Compound, Symmetry, System, Theory, Remark, Result
Ga3Al3PSb5, P3m1, "neutral Al vacancy (site 2 of 3), 36-atom cell", LDA, -, mean outward NN displacement Δr around the defect -0.400 Å; maximum host-atom displacement 0.404 Å
HfW3O8, P1, -, AM05, doubtful: it includes the strain energy of another functional's geometry, ΔE_mix vs. P21/c HfO2 and P21/c WO2 73.61 meV per atom
β-Ga2O3 (100), -, 18.2 Å thick layer, SCAN, -, VBM depth below vacuum 7.4 eV
Cd3SeTe2 (100), I-4m2, 9.0 Å thick layer, HSE06, -, computed minimum direct band gap 2.140 eV